Simulation summary

Compound & Case & Theory & Remark & Result \\
\hline
α-cristobalite SiO$_2$(101) surface with 4.9 single silanols/nm² & etch step (*O)2HfF2 + HCl(g) → (*O)HfClF2···*OH (HCl adding across the Hf-O back bond; once the site has reacted with 1 HF; Hf in place of the reacting Si atom; the site also has a dative bond to *OH), 1.63 nm² surface cell & transition-state theory on RPBE//r2SCAN+rVV10 & r2SCAN+rVV10 missed its lab check on barriers & log₁₀[r(1 Torr, 250 °C)/s⁻¹] for reaction from the gas phase (r per free site) 0.1; log₁₀[r(1 Torr, 600 °C)/s⁻¹] for reaction from the gas phase (r per free site) 1.2 \\
2×1 reconstruction of the clean Si(001) surface & reaction SiHCl3(g) → SiHCl2* + Cl* (dissociative adsorption; the two halves go to the two atoms of one dimer) at whichever two nearby dimer atoms give the lowest path (bare Si and bare Si), 2.36 nm² surface cell & transition-state theory on HSE06-D3(BJ)//r2SCAN+rVV10 & r2SCAN+rVV10 missed its lab check on barriers; a barrierless path may exist & log10 of the gas-surface reaction rate in s⁻¹ per free site at a reactant gas pressure of 1 Torr and 400 °C 3.7; log10 of the gas-surface reaction rate in s⁻¹ per free site at a reactant gas pressure of 1 Torr and 600 °C 3.2; log10 of the gas-surface reaction rate in s⁻¹ per free site at a reactant gas pressure of 1 Torr and 800 °C 2.9; log10 of the gas-surface reaction rate in s⁻¹ per free site at a reactant gas pressure of 1 Torr and 1000 °C 2.7; log₁₀ of the first-order rate constant for reaction from the adsorbed state, in s⁻¹, at 400 °C 11.1; log₁₀ of the first-order rate constant for reaction from the adsorbed state, in s⁻¹, at 600 °C 11.2 \\